Simulation summary

[HSEsol] rutile titanium dioxide (100) surface [P42/mnm], 4.6 Å film: calculated band gap = 4.91 eV [experiment: bulk TiO2 (rutile, P42/mnm): band gap = 3.0 eV]
[DFT (PBE)] RbAlHf2S5O [Amm2] (remark: doubtful): average electron effective mass = 0.70 m_e
[DFT (PBEsol)] LaLuSi2O7 [C2]: cell length a = 7.024 angstrom, b = 9.030 angstrom, c-axis lattice parameter = 4.725 angstrom, cell angle beta (conventional cell) = 100.8 °
[HSE06 hybrid DFT] CdZnTe2 [P3m1], (11-20) surface, 4.5 Å film: ionisation energy = 6.14 eV